Computed values

Compound  System  Functional  Remark  Result
amorphous SiO2 surface with an F coverage of 4.1 nm⁻²  ligand transfer F* + HI → I* + HF, which hands I to a top Si atom (originally bonded to 3 O and 1 F), surface unit cell of 1.45 nm²  transition-state theory on ωB97M-V//r²SCAN+rVV10  r2SCAN+rVV10 missed its lab check on barriers; one patch of a glass that a learned potential made; the surface is metastable, as it has a lower form  log10 of the gas-surface reaction rate per open site in s⁻¹ at 1 Torr and 150 °C, gas phase as the initial state -19.4; log10 of the gas-surface reaction rate per open site in s⁻¹ at 1 Torr and 250 °C, gas phase as the initial state -15.2; log10 of the gas-surface reaction rate per open site in s⁻¹ at 1 Torr and 350 °C, gas phase as the initial state -12.4; log10 of the rate constant (s⁻¹) from the adsorbed state at 150 °C -13.3; log10 of the rate constant (s⁻¹) from the adsorbed state at 250 °C -8.5; log10 of the rate constant (s⁻¹) from the adsorbed state at 350 °C -5.3
(111) surface of germanium with every outermost atom terminated by a single hydrogen atom  etch step (*Ge)SiH2(OH) + HF(g) → *GeH + SiH2F(OH)(g) (HF breaking the last Si-Ge back bond), 1.25 nm² supercell  transition-state theory on RPBE//r²SCAN+rVV10  r2SCAN+rVV10 missed its lab check on barriers  log10 of the elementary-step rate per free surface site in s⁻¹ from the gas at p = 1 Torr and T = 25 °C -19.9; log10 of the elementary-step rate per free surface site in s⁻¹ from the gas at p = 1 Torr and T = 250 °C -10.3; log10 of the elementary-step rate per free surface site in s⁻¹ from the gas at p = 1 Torr and T = 600 °C -5.1; log10 of the rate constant in s⁻¹ for reaction from the adsorbed state at 25 °C -12.7